Calculated properties

rev-vdW-DF2 predicts that Mo(CH₂CCH₂) on Mo(111) has a minimum Mo-Mo bond length between adsorbate and surface of 2.46 Å, a shortest C-Mo distance (adsorbate C, surface Mo) of 2.21 Å, a shortest H-Mo distance (adsorbate H, surface Mo) of 2.17 Å, a longest Mo-C bond length in the adsorbate of 2.34 Å, a longest C-H bond length in the adsorbate of 1.13 Å and an intra-adsorbate C–C bond length of 1.44 Å.